## Ba3MnSb2O9 (P-3m1), at 600 kelvin
r2SCAN+U results
lattice thermal conductivity κL of an individual 100 nm crystallite along the a axis: 2.1 W/m-K
lattice thermal conductivity along the b axis within a single 100 nm grain: 2.1 W/m-K
lattice thermal conductivity along the c axis within a single 100 nm grain: 1.8 W/m-K

## Cu2FeAsO6 (P1), at 300 kelvin
r2SCAN+U results
lattice thermal conductivity κL of an individual 100 nm crystallite along the a axis: 4.8 W/m-K
lattice thermal conductivity along the b axis within a single 100 nm grain: 4.6 W/m-K
lattice thermal conductivity along the c axis within a single 100 nm grain: 4.6 W/m-K